Calculated properties

monoclinic MnAu5In (Cm) by r²SCAN => calculated bandgap energy 0.00 eV
(1 1 2)-oriented tetragonal Cu4NiIn3Te8 surface (P-4), slab: large by r²SCAN => hydrogen adsorption energy calculated with the r²SCAN functional -0.13 eV, r²SCAN adsorption energy of CO -0.76 eV, E_ads(H) − E_ads(CO) (r²SCAN) 0.63 eV
orthorhombic SrLa2O4 (Pnma) by r²SCAN => cell volume per atom 16.7 Å³ per atom
(2 0 1)-oriented monoclinic Li4Sc3Zr7Ir8Cu3Sn6Sb4 surface (P2) by r²SCAN (remark: may be polar) => surface formation energy 1.55 J m⁻²
alpha-Al2O3 (R-3c), ion: O, by: vacancy, directions: 3 by r²SCAN (on a learned potential's structures, which DFT didn't relax again where its forces were small, with any size correction from that potential's own relaxations) => 3D percolation barrier for vacancy-mediated O migration 1.87 eV
orthorhombic Pb2LaCl2F5 (Cmcm) by r²SCAN+rVV10 => mass per unit volume 7.05 g/cc, energy relative to the most stable decomposition products 58 meV/atom, cohesive energy Ec 4.77 eV atom⁻¹
tetragonal Cu3Al3Si5P8Se4 (I-4), carriers: holes by HSE => smallest principal hole effective mass (HSE06) 0.78 mₑ, HSE06 hole effective mass along the heaviest direction 1.18 mₑ, assured hole density-of-states effective mass (HSE06) 1.18 mₑ, hole Fermi surface complexity factor (HSE06) 1.6, assured hole Fermi surface complexity factor (HSE06) 1.6, HSE06 minimum direct VB1–VB2 splitting near the VBM 0.02 eV
rhombohedral LuAc2AlO6 (R-3) by r²SCAN => mass per unit volume 9.40 g/cc, energy relative to the most stable decomposition products 39 meV/atom, cohesive energy Ec 6.85 eV atom⁻¹
monoclinic KNaMgSnSe4 (C2/c) by r²SCAN+rVV10 => elastic shear modulus 11 GPa, Young's modulus 28 GPa
PdPtSe2 (P42/m) by r²SCAN+rVV10 => ΔHf -0.37 eV atom⁻¹
(2 1 3)-oriented tetragonal V4Mo3Tc surface (I4/mmm) by r²SCAN => workfunction 3.97 eV
delafossite AgAlO2 (R-3m) by an optimally tuned hybrid (PBE-based) => tuned SR EXX fraction 31.0 %, mean-square spread of the Wannier orbital chosen for optimal tuning 0.88 Å²
NiThN2 (P4/mmm) by r²SCAN => ΔHf -1.06 eV atom⁻¹
monoclinic NaGdMg2(BF4)8 (C2/m) by r²SCAN+rVV10 => mass per unit volume 3.02 g/cc, energy relative to the most stable decomposition products 31 meV/atom, cohesive energy Ec 5.31 eV atom⁻¹
tetragonal HfCu (P4/nmm) by GGA-PBEsol => bulk modulus B 140 GPa
monoclinic Hg3Te2Se (C2) by r²SCANh => cell volume per atom 31.3 Å³ per atom
BiCuCl4 (P21/c), (010) surface by r²SCAN (remark: perhaps lowered by a distortion) => surface formation energy 0.09 J m⁻²
triclinic K10H(CH3)(CN2)4 (P-1) by r²SCAN+rVV10 => self-trapping energy of the hole polaron 1.12 eV, self-trapped hole (STH) level above Ev 2.23 eV
Mg5VO6 (C2/m) by r²SCAN+U => magnetization M 0.00 μB/atom
K2LaSb4O12Cl (R-3) by r²SCAN+rVV10 => Wulff-averaged surface energy 0.57 J m⁻², percentage of total facet area from the dominant form in the equilibrium morphology 55 %, equilibrium crystal shape (ECS) flatness 3.4, equilibrium crystal shape (ECS) elongation 1, ECS sphericity 0.74, 5 nm particle formation energy -1.937 eV atom⁻¹
rhombohedral Ta3C2 (R-3) by r²SCAN => ΔHf -0.61 eV atom⁻¹
orthorhombic Mn5Pd2 (Immm) by r²SCAN => average vacancy-set energy 1.61 eV
orthorhombic ScSbO2S (Pnma) by HSE06+D3 => calculated bandgap energy 2.28 eV
(1 0 0)-oriented orthorhombic Cr2GeO6 surface (Cmmm) by r²SCAN => surface formation energy 1.07 J m⁻²
CdBeTe2 (I-42d) by r²SCAN => bulk modulus B 49 GPa
orthorhombic Hf3Rh4Si4 (Immm) by r²SCAN => ΔHf -1.04 eV atom⁻¹
CaO2 (C2/c) by r²SCAN+rVV10 => mass per unit volume 3.19 g/cc, energy relative to the most stable decomposition products 7 meV/atom, cohesive energy Ec 4.86 eV atom⁻¹ [measured: CaO2 (I4/mmm): density 3.23 g/cm³]
tetragonal Zr5AgHg2 (I4/mcm) by r²SCAN => magnetization M 0.49 μB/atom
(0 1 0)-oriented orthorhombic InGaN2 surface (Pna21) by r²SCAN+rVV10 => surface formation energy 1.90 J m⁻²
(-1 1 1)-oriented triclinic Th2U2Hf5P10 surface (P-1) by r²SCAN => workfunction 3.97 eV
(1 0 -1)-oriented monoclinic VReSi4 surface (C2/m) by r²SCAN => surface formation energy 2.11 J m⁻²
orthorhombic ZrTcC2 (Pnma) by PBE0 => ΔHf -0.34 eV atom⁻¹